ωB97M-V//PBE0-D3(BJ) predicts that gaseous Ge(thd)2 (thd: 2,2,6,6-tetramethyl-3,5-heptanedionato) has an electronic ground-state spin multiplicity of 1.